[CHGNet 0.3.0 (machine-learned potential)] orthorhombic ordered Ta0.5Nb0.5O2 in No. 65: mean atomic volume = 12.2 Å³/atom